DFT results

r2SCAN gives Hg4Zn4SeSTe6 [P1] (+2.4% biaxial strain in the (001) plane) an energy relative to the unstrained structure of 8.286 meV per atom and a ⟨σ∥⟩ (tension positive) of 1.849 GPa.
PBEsol gives ordered CoGa0.8Al0.2 [P4/mmm] (-0.75% uniaxial strain along [110]) an energy relative to the unstrained structure of 0.426 meV per atom and a σ (uniaxial, tension positive) of -1.645 GPa.
r2SCAN+D3(BJ) gives SrSb4O6Br2 [I4/mmm] (+1.5% biaxial strain in the (001) plane, other dimensions held) an energy relative to the unstrained structure of 5.496 meV per atom and a ⟨σ∥⟩ (tension positive) of 3.193 GPa.
r2SCAN+rVV10 predicts that r-BN (+3% shear strain between [1-100] and [11-20]) has an energy relative to the unstrained structure of 9.035 meV per atom and a tangential stress of 10.96 GPa.
r2SCAN predicts that Mg5NiIn [P4/mmm] (-0.75% biaxial strain in the (001) plane) (remark: doubtful) has an energy relative to the unstrained structure of 0.666 meV per atom.
PBEsol gives ordered Cd0.5Zn0.5Se [P3m1] (-3.6% biaxial strain in the (0001) plane) an energy relative to the unstrained structure of 21.69 meV per atom and a ⟨σ∥⟩ (tension positive) of -3.811 GPa.
GFN1-xTB (tight binding) predicts that Ga3Al2P4Sb [Imm2] (+4.5% biaxial strain in the (001) plane) has an energy relative to the unstrained structure of 24.56 meV per atom and a ⟨σ∥⟩ (tension positive) of 3.585 GPa.
PET-OMat-S (machine-learned potential) predicts that Fe3Ir2Ni5 [P3m1] (+3% uniaxial strain along [0001], other dimensions held) has an energy relative to the unstrained structure of 10.68 meV per atom and a σ (uniaxial, tension positive) of 9.149 GPa.
PET-MAD-S 1.6 (machine-learned potential) predicts that NiAs-type BaO (-3% biaxial strain in the (10-10) plane, other dimensions held) has an energy relative to the unstrained structure of 20.25 meV per atom and a ⟨σ∥⟩ (tension positive) of -5.617 GPa.
GFN1-xTB (tight binding) gives MoCo3Si4 [R3] (+3% biaxial strain in the (10-10) plane) an energy relative to the unstrained structure of 2.698 meV per atom and a ⟨σ∥⟩ (tension positive) of 1.327 GPa.
r2SCAN gives Rb2Si2Se5 [C2/c] (-3.6% biaxial strain in the (001) plane) an energy relative to the unstrained structure of 5.501 meV per atom and a ⟨σ∥⟩ (tension positive) of -0.879 GPa.
PET-OMat-S (machine-learned potential) predicts that La5Cd2Sn [I4/mcm] (-3.6% biaxial strain in the (001) plane) has an energy relative to the unstrained structure of 7.035 meV per atom and a ⟨σ∥⟩ (tension positive) of -0.286 GPa.
MACE-MPA-0 (machine-learned potential) gives ScFeC2 [Amm2] (+1.6% biaxial strain in the (001) plane) an energy relative to the unstrained structure of 5.149 meV per atom and a ⟨σ∥⟩ (tension positive) of 4.770 GPa.
PET-OMAD-S+D3(BJ) (machine-learned potential) predicts that CsRbK2Sr4Bi4 [I4mm] (-1.6% biaxial strain in the (001) plane) has an energy relative to the unstrained structure of 1.860 meV per atom and a ⟨σ∥⟩ (tension positive) of -0.416 GPa.
PET-MAD-S 1.6 (machine-learned potential) gives Ba2TlSbO6 [Fm-3m] (-1.5% biaxial strain in the (001) plane) an energy relative to the unstrained structure of 5.400 meV per atom and a ⟨σ∥⟩ (tension positive) of -3.991 GPa.
PET-MAD-S 1.6 (machine-learned potential) predicts that SnGe3Pb6 [I-4m2] (-1.5% biaxial strain in the (001) plane) has an energy relative to the unstrained structure of 2.543 meV per atom and a ⟨σ∥⟩ (tension positive) of -0.769 GPa.
PET-OMat-S (machine-learned potential) predicts that MgCd2Zn3Te6 [Cm] (-1.5% biaxial strain in the (010) plane) has an energy relative to the unstrained structure of 3.158 meV per atom and a ⟨σ∥⟩ (tension positive) of -1.047 GPa.
PBEsol predicts that Cs2SiF6 [Fm-3m] (+1% biaxial strain in the (111) plane) has an energy relative to the unstrained structure of 0.361 meV per atom and a ⟨σ∥⟩ (tension positive) of 0.265 GPa.
r2SCAN gives Ag2HgSiSe2Te2 [Pm] (-1.2% uniaxial strain along [001]) an energy relative to the unstrained structure of 0.512 meV per atom and a σ (uniaxial, tension positive) of -0.463 GPa.
PBEsol predicts that HfFePd6 [P4/mmm] (-2.4% biaxial strain in the (001) plane) has an energy relative to the unstrained structure of 14.58 meV per atom and a ⟨σ∥⟩ (tension positive) of -6.936 GPa.
PBEsol gives YSc4N5 [R-3m] (+2% uniaxial strain along [1-100], other dimensions held) an energy relative to the unstrained structure of 5.548 meV per atom and a σ (uniaxial, tension positive) of 7.662 GPa.
BEEF-vdW gives Cu4BeZnGe2Se6Te2 [Pm] (+0.8% biaxial strain in the (001) plane) an energy relative to the unstrained structure of 0.927 meV per atom and a ⟨σ∥⟩ (tension positive) of 0.811 GPa.
PBEsol predicts that alpha-TeO2 (-1% uniaxial strain along [001]) has an energy relative to the unstrained structure of 0.634 meV per atom and a σ (uniaxial, tension positive) of -1.299 GPa.
r2SCAN+D3(BJ) predicts that AgSb2F12 [P-1] (-0.8% biaxial strain in the (001) plane) has an energy relative to the unstrained structure of 0.251 meV per atom and a ⟨σ∥⟩ (tension positive) of -0.284 GPa.